DFT results

Compound & Space group & Method & Principal component of the electric field gradient at the oxygen site [×10²¹ V/m²] & η$_Q$(O) & O quadrupolar coupling constant C$_Q$ (absolute value) [MHz] & Highest-frequency O NQR line [MHz] \\
\hline
KAcO$_2$ & No. 166 & r2SCAN & 1.08 & 0.00 & 0.665 & 0.200 \\